Simulation summary

[HSEsol] Al3Fe5 (#229), +2% (001) biaxial strain: theoretical band gap = 0.0 eV